{"compound": "ferroelectric orthorhombic HfO2", "system": "Zr–Ta defect pair (Zr_{Hf}–Ta_{Hf}), charge 0, spin 1/2, about C1 symmetry, nucleus: Zr with 7 O at 2.04 to 2.28 Å, part of the defect, 3.77 Å from the atom with the most spin", "method": "PBEsol on HSE06 geometries", "remark": "the electron may be partly the host's own", "net spin on the atom (in its Voronoi cell) [electrons]": 0.052}
{"compound": "Si", "system": "S–Ge defect pair (S_{Si}–Ge_{Si}), charge +1, spin 1/2, about C3v symmetry, nucleus: Si with 4 Si at 2.35 to 2.36 Å, 5.76 Å from the atom with the most spin, mean of 3 alike", "method": "PBEsol on HSE06 geometries", "net spin on the atom (in its Voronoi cell) [electrons]": 0.014}
{"compound": "InGaZnO4", "space_group": "P2/m", "system": "Hf on In's site next to Li on Zn's site, Ga and Zn ordered in rows, charge +1, spin 1/2, on the In site with 6 O at a mean 2.19 Å, about C1 symmetry, nucleus: Hf with 7 O at 2.05 to 2.36 Å, part of the defect, 4.34 Å from the atom with the most spin", "method": "r²SCAN on HSE06 geometries", "net spin on the atom (in its Voronoi cell) [electrons]": -0.001}
{"compound": "4H-SiC", "system": "vanadium incorporated on the Si sublattice paired with Cl incorporated on the C sublattice, 4H polytype, charge -1, spin 3/2, on the hexagonal site of C and the hexagonal site of Si, about Cs symmetry, nucleus: V with 3 C at 1.99 to 2.00 Å and 1 Cl at 2.34 Å, part of the defect and with the most spin", "method": "DD-PBE0 on HSE06 geometries", "net spin on the atom (in its Voronoi cell) [electrons]": 2.285}
{"compound": "hexagonal La2O3", "system": "Zr–Hf defect pair (Zr_{La}–Hf_{La}), charge +1, spin 1/2, about Cs symmetry, nucleus: Zr with 5 O at 2.05 to 2.16 Å, part of the defect and with the most spin", "method": "PBEsol on HSE06 geometries", "remark": "this charge is never the stable one", "net spin on the atom (in its Voronoi cell) [electrons]": 0.161}
{"compound": "As1 Ga1", "system": "Au incorporated on the Ga sublattice (Au_{Ga}), charge 0, spin 1, about C3v symmetry, nucleus: Au with 4 As at 2.47 to 2.53 Å, part of the defect and with the most spin", "method": "r²SCAN on HSE06 geometries", "remark": "the ground state is unsure; sensitive to the k-mesh", "net spin on the atom (in its Voronoi cell) [electrons]": 0.316}
{"compound": "Ga1 P1", "system": "vacancy–O defect pair (V_{Ga}–O_{P}), charge 0, spin 1, about C3v symmetry, nucleus: P with 4 Ga at 2.36 to 2.37 Å, 3.91 Å from the atom with the most spin, mean of 3 alike", "method": "r²SCAN on HSE06 geometries", "net spin on the atom (in its Voronoi cell) [electrons]": 0.034}
{"compound": "zinc-blende InP", "space_group": "F-43m", "system": "vacancy of In next to interstitial H, charge -1, spin 1/2, about Cs symmetry, nucleus: In with 4 P at 2.55 to 2.57 Å, 2.56 Å from the atom with the most spin", "method": "DD-PBE0 on HSE06 geometries", "net spin on the atom (in its Voronoi cell) [electrons]": 0.002}
{"compound": "alpha-Al2O3", "system": "La–La defect pair (La_{Al}–La_{Al}), charge +1, spin 1/2, about C1 symmetry, nucleus: La with 10 O at 2.11 to 3.05 Å, part of the defect, 2.64 Å from the atom with the most spin", "method": "r²SCAN on HSE06 geometries", "net spin on the atom (in its Voronoi cell) [electrons]": -0.002}
{"compound": "low quartz (SiO2)", "system": "Zr–Al defect pair (Zr_{Si}–Al_{Si}), charge 0, spin 1/2, about C1 symmetry, nucleus: Si with 4 O at 1.60 to 1.62 Å, 3.46 Å from the atom with the most spin", "method": "r²SCAN on HSE06 geometries", "remark": "HSE06, which gave the structure, may spread the hole too far", "net spin on the atom (in its Voronoi cell) [electrons]": -0.002}
{"compound": "cubic diamond (C)", "system": "substitutional Hf (Hf_{C}), charge -1, spin 1/2, about D2d symmetry, nucleus: C with 4 C at 1.51 to 1.54 Å, 5.07 Å from the atom with the most spin, mean of 8 alike", "method": "r²SCAN on HSE06 geometries", "net spin on the atom (in its Voronoi cell) [electrons]": 0.002}
{"compound": "Hf1 O4 Zr1", "space_group": "Pc, No. 7", "system": "La–Al defect pair (La_{Hf}–Al_{Zr}), polar orthorhombic phase, Hf and Zr in alternate (001) planes, charge -1, spin 1/2, about C1 symmetry, nucleus: La with 8 O at 2.32 to 2.77 Å, part of the defect, 2.49 Å from the atom with the most spin", "method": "HSE06", "remark": "this charge is never the stable one", "net spin on the atom (in its Voronoi cell) [electrons]": 0.012, "net s spin on the atom (in its PAW sphere) [electrons]": 0.001, "net p spin on the atom (in its PAW sphere) [electrons]": 0.007, "net d spin on the atom (in its PAW sphere) [electrons]": 0.002, "net f spin on the atom (in its PAW sphere) [electrons]": 0.002}
{"compound": "β-Si3N4", "space_group": "P63/m", "system": "Pd on Si's site, charge -2, spin 1, about Cs symmetry, nucleus: Pd with 4 N at 2.03 to 2.06 Å, part of the defect and with the most spin", "method": "r²SCAN on HSE06 geometries", "net spin on the atom (in its Voronoi cell) [electrons]": 1.193}
{"compound": "Al1 N1", "system": "vacancy–Si defect pair (V_{Al}–Si_{Al}), charge +1, spin 3/2, about C1 symmetry, nucleus: Al with 4 N at 1.87 to 1.89 Å, 1.87 Å from the atom with the most spin", "method": "PBEsol on HSE06 geometries", "remark": "the ground state is unsure", "net spin on the atom (in its Voronoi cell) [electrons]": 0.003}
{"compound": "tetragonal SrTiO3", "space_group": "I4/mcm", "system": "Au on Ti's site, charge -2, spin 1/2, about C1 symmetry, nucleus: Au with 6 O at 2.09 to 2.33 Å, part of the defect and with the most spin", "method": "DD-PBE0 on HSE06 geometries", "remark": "this charge is never the stable one; some of the distortion may be the host's own", "net spin on the atom (in its Voronoi cell) [electrons]": 0.541}
{"compound": "monoclinic ZrO2", "space_group": "P21/c, No. 14", "system": "Sc–N defect pair (Sc_{Zr}–N_{O}), charge +1, spin 1/2, on the O site with 3 Zr at a mean 2.09 Å, about C1 symmetry, nucleus: Sc with 6 O at 2.06 to 2.27 Å and 1 N at 2.13 Å, part of the defect, 2.13 Å from the atom with the most spin", "method": "r²SCAN on HSE06 geometries", "net spin on the atom (in its Voronoi cell) [electrons]": -0.006}